Simulation summary

compound; symmetry; functional; result
Pb4SSr2Te5; C2/m; optB88-vdW; average volume per atom 35.5 Å³/atom
cobalt metasilicate; Pmma; r2SCAN+rVV10; lowest zone-center optical phonon frequency (negative if imaginary) -57.21 cm⁻¹